- Y5Ru2O12 (C2/m): r2SCAN meta-GGA depth of absorption at 30.4 nm by TDDFT 11.0 nm, depth of absorption at 58.4 nm by TDDFT 8.9 nm, reflectance at 30.4 nm by TDDFT 3.3 %, reflectance at 58.4 nm by TDDFT 6.3 %
- trigonal Mg₂Al₂Te₂Se₃ (P3̄m1): PBEsol, with HSE06's band energies weighted hole mobility, the mobility times the density-of-states mass to the power 3/2 18 cm²/(V s), hole mobility in the basal plane 29 cm²/(V s)
- rhombohedral ZrNb₃C₄ (R3̄m): r2SCAN meta-GGA net magnetic moment 0.00 μB/atom
- Hg2SiTe4 (I-4): r²SCAN+rVV10 lattice thermal conductivity in its best direction at 300 K by the Boltzmann equation in r2SCAN 1.30 W/(m K)
- rhombohedral InCr₃Tc₂Se₈ (R3̄m): r2SCAN meta-GGA shear modulus 25 GPa, Young's modulus 68 GPa
- monoclinic Ca₃Pr₂Pb₄ (P2₁/c): HSE06 hybrid DFT (remark: 4f levels left out) theoretical band gap 0.00 eV
- hexagonal Sc₂CSb (P6₃/mmc): G0W0@r²SCAN lifetime of electrons at 2 eV by G0W0 7.1 fs, inelastic mean free path of electrons at 2 eV by G0W0 2.0 nm, inelastic mean free path of electrons at 5 eV by G0W0 0.4 nm, lifetime of holes at 2 eV by G0W0 15.7 fs, inelastic mean free path of holes at 2 eV by G0W0 3.9 nm
- LaVO4 (P21/c), temperature: 900, bands: hse06, carriers: electrons, doping: 19: strained cells' stresses (r²SCAN) longitudinal modulus, as AMSET was given it 162 GPa
- Sr2BiRhO6 (C2/m), (111) surface: r2SCAN meta-GGA surface energy 0.92 J/m2
- Nb3Sb (Pm-3n): r2SCAN meta-GGA ratio of the second-greatest to the greatest of the three principal plasma energies 1, share of sunlight that a flat surface absorbs 40 %, transmittance of daylight through a film 10 nm thick 14 %, plasmonic quality −ε1/ε2 at 633 nm 0.00, reflectance at 633 nm 56 %, contrast of the reflectance between polarisations at 633 nm 0 points
- GdCo3B2 (P6/mmm), (11-21) surface: r2SCAN meta-GGA work function 3.76 eV
- orthorhombic ZnGa₂ (Fddd): r²SCAN+rVV10 net magnetic moment 0.00 μB/atom
- tetragonal Li₂BeGeSe₄ (I4̄): r2SCAN meta-GGA bulk modulus 42 GPa
- monoclinic Ni₃Pd₄ (C2/m): r2SCAN meta-GGA density 10.73 g/cm³, energy above competing phases 50 meV/atom, cohesive energy 4.30 eV/atom, states at Fermi level 1.01 per eV per atom
- tetragonal RaAg₂GeS₄ (I4̄2m), (001) facet: r²SCAN+rVV10 (remark: may be polar) surface energy 0.84 J/m2
- rhombohedral K₄BeP₂ (R3̄m): HSE06 hybrid DFT theoretical band gap 1.89 eV